Computed values

DFT-PBEsol run on KNaEuNbO5 (P4/nmm), (100) surface, 8.5 Å film finished: workfunction = 3.4 eV
DFT-PBEsol run on (100) β-molybdenum digermanide surface (I4/mmm), 6.6 Å thick film finished: workfunction = 4.7 eV